Simulation summary

HSE gives cubic VPd3 intermetallic (space group No. 221) ((111)-plane biaxial strain: +0.8%) (remark: not the ground state) a lowest optical phonon at the zone centre (negative if imaginary) of 118.7 cm⁻¹.

PET-MAD-S 1.6+D3(BJ) (machine-learned potential) predicts that tetragonal K2TaSCl5 (space group No. 107) has a volume of 26.1 Å³ per atom.

HSEsol gives L10 NiPt (remark: without LO-TO splitting) a top optical phonon of 237 cm⁻¹.

GGA-PBEsol predicts that rhombohedral calcium nitride bromide (space group No. 166) has a volume of 19.9 Å³ per atom.

r²SCAN predicts that monoclinic ditantalum pentoxide (space group No. 12) has a shear modulus (Hill average) of 26.12 GPa, a Young's modulus (Hill average) of 69.56 GPa, a Poisson's ratio (Hill average) of 0.331, a longitudinal speed of sound in a polycrystal of 4.156 km/s and a transverse speed of sound in a polycrystal of 2.087 km/s. Experimentally, Ta2O5 (phase not stated) has a shear modulus of 58 GPa (effective C44 of textured sputtered film, surface acoustic waves), a Young's modulus of 133 GPa (film, dual ion beam sputtered), a Poisson's ratio of 0.29 (film), a longitudinal speed of sound of 4.8 km/s (textured polycrystalline sputtered film) and a transverse speed of sound of 2.6 km/s (textured polycrystalline sputtered film).

PET-MAD-S 1.6 (machine-learned potential) predicts that GeSi3 (space group P-6m2) has a mean lattice thermal conductivity at 300 K of 78.20 W/(m K), a lattice thermal conductivity across the c axis at 300 K of 90.13 W/(m K), a lattice thermal conductivity along the c axis at 300 K of 54.32 W/(m K) and a mean lattice thermal conductivity at 300 K with a single isotope of each element of 90.02 W/(m K). As measured, Si0.75Ge0.25 (alloy, amorphous) has a thermal conductivity of 0.76 W/(m K) (film, differential 3-omega), a thermal conductivity of 0.76 W/(m K) (298 K, cross-plane, sputtered film) and a thermal conductivity of 0.76 W/(m K) (298 K, sputtered film, out-of-plane).

r²SCAN predicts that MnIrCu2 (space group I4/mmm) has a lowest optical phonon at the zone centre (negative if imaginary) of 151.3 cm⁻¹.

HSE predicts that wurtzite carborundum (-1.5% uniaxial deformation along [0001]) has a theoretical band gap of 3.32 eV. As measured, unstrained SiC (2H, P63mc) has a band gap of 3.2 eV.